First-principles data

Crystal & Symmetry & Case & Functional & Result \\
\hline
ScBe$_{3}$As$_{3}$ & R$\bar{3}$, rhombohedral & - & r2SCAN+rVV10 & calculated band gap 0.17 eV \\
Tl$_{2}$IrF$_{6}$ & P$\bar{3}$m1, trigonal & - & r2SCAN & net moment 0.00 μB/atom \\
TiCoPt$_{2}$ & P4/mmm, tetragonal & - & r2SCAN & volume 14.0 Å³/atom \\
SrBiSe2F & P21/m & temperature: 900, bands: hse06, carriers: electrons, doping: 19 & perturbation theory (r2SCAN) & electronic permittivity, as AMSET was given it 12.8 \\